DFT results

crystal  case  theory  remark  segregation energy from the 6th layer to the outermost layer, negative when segregation is favoured [eV]  subsurface segregation energy from layer 6 to layer 2, negative if favored [eV]  subsurface segregation energy from layer 6 to layer 3, negative if favored [eV]  segregation energy from the sixth to the fourth atomic layer, negative if favourable [eV]
clean GaSb(110)  neutral As atom on Sb's site, 1.58 nm² cell  rev-vdW-DF2//r²SCAN+rVV10  r2SCAN+rVV10 missed its lab check  0.11  -0.02  0.05  -0.01